Calculated properties

Compound  Space group  System  Functional  Remark  Result
amorphous CaMgSi2O6  -  reaction Ca-O + H2 → Ca-H + H-O of one molecule with one Ca-O bond, at one 2.47 Å bond picked as typical, with the attacked Ca bonded to 5 O, and the leaving O to 1 Si, 2 Mg and 1 Ca at angles of 92°, 97° and 117° to the bond  rev-vdW-DF2 on r2SCAN+rVV10 geometries  not checked against measurements; a learned potential made the glass; the search is unsure in glasses with a metal; includes a lasting rearrangement of the glass  pre-reactive complex energy relative to the separated reactants (free molecule and empty glass) 0.08 eV
outward H diffusion at the (100) facet of ferromagnetic Ni  -  θ_H = 1.8 nm⁻², IS: lowest subsurface minimum at depth ≤ 2.15 Å, FS: lowest on-surface minimum, tunneling factor omitted  rev-vdW-DF2 + harmonic transition-state theory  this method missed its lab check  common logarithm of the first-order rate constant (s⁻¹) at 200 °C 9.1; common logarithm of the first-order rate constant (s⁻¹) at 300 °C 9.8; common logarithm of the first-order rate constant (s⁻¹) at 400 °C 10.3
the reaction NiCl2* → NiCl* + Cl* on Ni-terminated δ-Ni2Si(100) (axes b < a < c) precovered with 13.4 Si per nm²  -  1.05 nm² cell  RPBE//rev-vdW-DF2  this method puts whole depositions too far uphill; the surface itself rearranges; it may split as it lands  reaction energy with each species adsorbed separately -0.80 eV
Cu in place of Al at the RuAl(110) / 3C-SiC(111) (Si-terminated) coincidence interface  -  ground-state solute site, one solute per 1.64 nm² of interface, lattice-matched at 13:20 surface cells with a 16.1° twist, SiC strained by 0.8% and -1.3%  r²SCAN  an idealized interface, with no sites tried inside the SiC; the host has moments that may be an artifact  closest Cu-Si separation at the solute atom 2.30 Å; closest Cu-Ru separation at the solute atom 2.50 Å; closest Cu-Al separation at the solute atom 2.88 Å; Bader charge of solute Cu -0.22 e; atomic magnetic moment of the Cu solute, Hirshfeld partitioning 0.00 μ_B; atomic volume of the Cu solute (Voronoi) 13.5 Å³
gas-phase dissociation SbH2(OtBu)⁻ → SbH(OtBu)⁻ + H  -  -  ωB97M-V//ωB97X-D3(BJ)  not checked against measurements  dissociation energy D_0 1.52 eV
a-Si2N2O with coverages of 1.7 nm⁻² for NH2, 3.4 nm⁻² for OH and 3.4 nm⁻² for NH  -  etch step (*NH)2(*O)Si(OH) + HF(g) + HF(g) → (*NH)2SiF(OH) + *OH + HF(g) (HF breaking the Si-O back bond, with a second HF as the proton's relay), Si site, starting coordination 2 O (1.62, 1.66 Å) + 2 N (1.70, 1.73 Å), rupture of the 1.66 Å bond, lateral cell area 1.18 nm²  r2SCAN+rVV10  one patch of a glass that a learned potential made; one site of one small amorphous model; the surface is metastable, as it has a lower form  Si-F distance at the transition state (a bond that the reaction forms) 2.06 Å; F-H distance at the transition state (a bond that the reaction forms) 1.10 Å; O-H distance at the transition state (a bond that the reaction forms) 1.01 Å; F-H distance at the TS (shorter of the two bonds cleaved) 1.17 Å; F···H distance in the TS, longer of the two bonds that break 1.67 Å; scissile Si–O bond length in the transition structure 1.94 Å
heavily arsenic-doped ZnO (P63mc, 2.78% of the zinc replaced, 1.2×10²¹ dopant atoms/cm³)  -  neutral dopants in periodic images, cell of undoped host at r2SCAN, Cs, no SOC  LAK on r2SCAN geometries  the same calculation in HSE06 missed its lab check; another form is close in energy, and other methods may prefer it  εF − εv 2.689 eV; blue shift of the absorption edge 1.362 eV; m*e,opt 0.512 m_e; unscreened plasma energy ħω_p 1.78 eV
BaSnO3  Pm-3m  cubic perovskite, uniaxial tensile stress along [100], all other stress components zero  r²SCAN  -  lateral strain ε_lat normal to the plane containing the load axis and [010] at 1% longitudinal tensile strain -0.2 %; lateral strain ε_lat normal to the plane containing the load axis and [010] at 2.5% longitudinal tensile strain -0.6 %; lateral strain ε_lat normal to the plane containing the load axis and [010] at 5% longitudinal tensile strain -1.1 %
NbN  P-6m2  Ga_N  r²SCAN  -  Bader charge on Ga -0.70 e; Ga magnetic moment 0 μ_B; V_rel 12.6 Å³; closest Ga-Nb contact 2.36 Å; closest Ga-N contact 2.93 Å
gas-phase reaction LaCp2(NEtMe) → LaCp2 + NEtMe  -  -  a collision-limit estimate on ωB97M(2)//PBE0-D3(BJ)  not checked against measurements  maximum possible log10 k∞ at 200 °C, k∞ in s⁻¹ -17.0; maximum possible log10 k∞ at 300 °C, k∞ in s⁻¹ -10.5; maximum possible log10 k∞ at 400 °C, k∞ in s⁻¹ -5.9
Ho-doped polar orthorhombic ZrO2 (Pca2₁) with Ho on 6.25% of cation sites and charge-compensating vacancies on 1.56% of O sites  -  zero stress, single Zr30Ho2O63 SQS, homogeneous polarization switching via the tetragonal phase  HSE06 on r2SCAN+rVV10 geometries  not checked against measurements  energy barrier for polarization reversal 31.0 meV per formula unit
surface reaction Si3H8_ads → SiH3SiH2_ads + SiH3_ads at the Si/Ti-terminated (0001) surface of Ti5Si3  -  -  rev-vdW-DF2  not checked against measurements; the program warned about an electronic state  reaction energy with each species adsorbed separately -2.12 eV
Sc2O3 glass  -  one Kr atom, at one cell's bottleneck, in a ring of 5 Sc and 5 O atoms, centred 1.99 Å from the nearest atom of the undisturbed glass, closest contact Kr to O 2.43 Å  PBE0-D3(BJ) on r2SCAN+rVV10 geometries  not checked against measurements; a learned potential made the glass; bonds of the glass change; a lower path may be missing  permeation barrier (highest point on the lowest-barrier path through the glass, relative to the free gas) 5.40 eV; overall diffusion barrier along the optimal minimum-energy path (MEP) through the glass, referenced to the lowest-energy site 2.87 eV
the gas-phase protolysis WO2Cl2 + (CH3)2NNH2 → WO2(CH3N(CH3)NH)Cl + HCl  -  -  PW6B95-D3(BJ)//ωB97X-D3(BJ)  the same calculation in ωB97M-V missed its lab check on transition metals' reaction enthalpies  heat of reaction ΔH at 298 K -4.8 kJ mol⁻¹
adsorbate-free Mo(110)  -  surface Mo atom (bonded to 10 Mo, and to I and Ti of the adsorbate; 0.1 Å above the adsorbate-free surface's top heavy atom; one of 2 alike) beside intact adsorbed TiI4, surface coverage 0.89 nm⁻²  r2SCAN ΔSCF on r2SCAN+rVV10 geometries  its lab check passed, but had no case like this; partly dissociated, with a bond stretched by over 18%; at best metastable, as a reacted form is lower  Mo 3d5/2 core-level binding energy (CLBE, Fermi-level reference, aligned to one measured peak) 227.79 eV; molybdenum 3d5/2 core-electron binding energy shift (ΔCEBE) from the same level in the substrate -0.11 eV; Mo 3d5/2 BE shift from the substrate line (initial-state part only) 0.03 eV; relaxation contribution to the Mo 3d5/2 chemical shift with respect to the substrate peak -0.14 eV
GaF3(01-12) at its fivefold site  -  ligand transfer F* + AlCl(CH3)2 → Cl* + AlF(CH3)2, which hands Cl to a top Ga atom (originally bonded to 5 F), 2.01 nm² cell  rev-vdW-DF2//r2SCAN+rVV10  not checked against measurements; the ligand ends on another atom  ΔE_rxn from the most strongly bound state found to the separated products 2.23 eV
bilayer of GaSe-type GaInS2 (S-In-Ga-S from the bottom) on SnSe2 in AbC AbbA stacking  -  stacking notation starts at the bottom, capitals mark anions, common in-plane lattice imposed on the layers  HSE06 on r2SCAN+rVV10 geometries  not checked against measurements  calculated bandgap 1.40 eV
amorphous InGaZnO4 (cooled at 3 K/ps)  -  O atom (bonded to 1 In, 1 Ga and 1 Zn; 2.92 Å from the defect) at an O vacancy holding one H (charge +1; as H on metal; the missing O was bonded to 1 In, 1 Ga and 1 Zn; nearest metals Zn at 1.8 Å, In at 2.0 Å, Ga at 2.5 Å, Ga at 3.3 Å and In at 3.7 Å)  LAK on r2SCAN geometries  such values missed their lab check; a learned potential made the glass; the sign means little, as η is near 1  nuclear quadrupole coupling constant C_Q of ¹⁷O 3.34 MHz
Nd-substituted rutile TiO2 with interstitial hydrogen (16-f.u. supercell, 1 Nd_Ti, 1 H_i)  -  lowest-energy config. found, stress = 0, SG P1, ideal rutile axes, a ≤ b  PBEsol on r2SCAN+rVV10 geometries  not checked against measurements; the rutile cell is partly reconstructed; the rutile cell can't hold a distortion that may lower it  average Born effective charge of O along the a axis -2.94 e; avg. O Born effective charge (BEC, bb component) -2.93 e; average dynamical effective charge of oxygen in the c direction -3.51 e; average Born effective charge of H along the a axis 0.89 e; avg. H Born effective charge (BEC, bb component) 0.52 e; average dynamical effective charge of hydrogen in the c direction 0.41 e
amorphous In-Zn mixed oxide with a molar In-to-Zn ratio of 1:3  -  Zn atom (bonded to 4 O; 3.19 Å from the defect) (the lower in coupling of 2 such) at interstitial H (charge -1; as a hydroxyl; nearest metals Zn at 2.4 Å, Zn at 2.7 Å, Zn at 2.7 Å, In at 2.8 Å and In at 2.9 Å)  HSE06 on r2SCAN geometries  such values missed their lab check; a learned potential made the glass; it may ionize in a larger cell; metals trap two of the electrons, and in HSE06 such forms are almost never as stable as charge +1; includes a lasting rearrangement of the glass  ⁶⁷Zn quadrupole coupling C_Q (eQV_zz/h) 12.2 MHz
a-InGaZnO (In:Ga:Zn = 1:1:4)  -  H atom (of a hydroxyl; nearest O at 0.985 and 1.94 Å; its O has Zn at 2.03 Å (which has 4 O), Zn at 2.04 Å (4 O), Zn at 2.14 Å (4 O)) at interstitial H (charge -1; as a hydroxyl; nearest metals Zn at 2.5 Å, Zn at 2.5 Å, Zn at 2.5 Å, Zn at 2.8 Å and Ga at 3.2 Å)  LAK on r2SCAN geometries  such values missed their lab check, which had only other elements; a learned potential made the glass; it may ionize in a larger cell; metals trap two of the electrons, and in HSE06 such forms are almost never as stable as charge +1  ²H quadrupole coupling constant C_Q 0.236 MHz; quadrupolar asymmetry 0.02
a-SiO2 (4.1 OH/nm²)  -  band of the O-H stretch of weakly hydrogen-bonded OH bonded to Si (one mode per cell) at the reacting site after the step O-H* + (O)2Hf(C5H5)(NMe2)* → (O)3Hf(C5H5)* + HNMe2 (earlier: HfCp(NMe2)3 binds at O-H and loses NMe2 as HNMe2, then the grafted group loses NMe2 as HNMe2 to another O-H), cell area 1.5 nm²  GGA-PBEsol  one small patch, and a learned potential made the glass; the product may have lower forms  mean internuclear distance r of the bonds taking part in the stretch 0.974 Å
orthorhombic Sb2Se3  Pnma  W_Sb, 4c site, 5-fold coordinated by selenium, average site–Se distance 2.84 Å  DD-RSH-CAM  this charge state isn't settled  closest tungsten–selenium distance, charge state +3 2.27 Å; tungsten displacement from the lattice site in the +3 charge state 0.73 Å; closest tungsten–selenium distance, charge state +2 2.27 Å; tungsten displacement from the lattice site in the +2 charge state 0.78 Å; closest tungsten–selenium distance, charge state 0 2.48 Å; tungsten displacement from the lattice site in the 0 charge state 0.29 Å
initially bare diamond(100), with symmetric dimers (2×1), after adsorbing 7.9 HCl per nm²  -  removal of one surface atom as CCl4(g), 1.01 nm² surface cell  rev-vdW-DF2//r2SCAN+rVV10  not checked against measurements; an upper bound; r2SCAN+rVV10's magnetism here may be an artefact  lowest-energy removal cost among the sites examined, any ligands taken off the surface 9.56 eV
MoSi2  I4/mmm  0.2 at.% Mo-rich  PBEsol + dilute-defect thermodynamics  the same calculation in r2SCAN missed its lab check on diffusion in compounds; may not be converged with the cell's size  effective activation energy of Si vacancy diffusion along the c axis at 300 °C (formation + migration) 2.17 eV
Si (Fd-3m) doped with 1.56 at.% substitutional Be (7.7×10²⁰ cm⁻³)  -  regularly spaced neutral dopants, constrained to the pristine r2SCAN cell, no SO coupling  HSE06 on r2SCAN geometries  this method missed its lab check  calculated doping-induced band gap change between the host-like band edges -0.166 eV
otherwise clean InAs(110)  -  reaction H* + H* → H2(g) (recombinative desorption) at two top atoms that face each other across a trough (In-H and As-H), 1.57 nm² cell  transition-state theory on ωB97M-V//r2SCAN+rVV10  r2SCAN+rVV10 missed its lab check on barriers  log₁₀ of the first-order rate constant for barrier crossing at 400 °C, in s⁻¹ 5.9; log₁₀ of the first-order rate constant for barrier crossing at 550 °C, in s⁻¹ 7.2; log₁₀ of the first-order rate constant for barrier crossing at 700 °C, in s⁻¹ 8.1
rhombohedral AlF3  -  Mn_i  HSE  a lower state may be missing; less sure for a partly filled d or f shell; the carriers may be the host's own; a charge may not be stable; the host's gap may be too narrow; the guest may have taken a host atom's site; this method missed its lab check  (3+/2+) level relative to the valence band maximum 0.64 eV; (3+/2+) level's depth below the conduction band minimum 9.91 eV
pristine Co(0001) surface  -  reaction H2O → OH* + H* (dissociative adsorption), 0.84 nm² surface cell  r2SCAN+rVV10  this method missed its lab check on barriers  transition-state energy relative to the adsorbed state 0.74 eV; TS energy vs. separated reactants 0.20 eV; activation energy for the back reaction 1.65 eV
monoclinic HfO2  P21/c  Sr on Hf's site, charge -1, spin 1/2, about C1 symmetry, nucleus: Hf with 7 O at 1.97 to 2.30 Å, 2.09 Å from the atom with the most spin  DD-PBE0 on HSE06 geometries  this charge is never the stable one  Voronoi spin population of the atom -0.012 electrons
4H-SiC  P63mc  B on C's site next to Mg on Si's site, on the hexagonal site of Si and the quasi-cubic site of C, net spin 1 μB at charge 0 and 0 μB at charge -1  r²SCAN  one charge is never the lowest (negative U); this method missed its lab check  (0/-) level relative to the valence band maximum 0.41 eV; (0/-) level's depth below the conduction band minimum 2.20 eV
aqueous-phase scission of the scandium–nitrogen bond in ScCl2(H2O)-NHSc(OH)2(H2O) (a molecular model for ScN) by H3PO4  -  1 M etchant, 3 more waters treated explicitly, bond from the metal to the incoming group forms first  r2SCAN-D4/SMD//B3LYP-D4  this method missed its lab check; no saddle was found, so a constrained structure stands in for it; includes the metal's uptake of water; the metal may hold too few waters; forms with a further bridge, which can be much lower, were left out  G(TS2) − G(separated reactants) for the Sc–N bond-breaking step at 25 °C -92.4 kJ mol⁻¹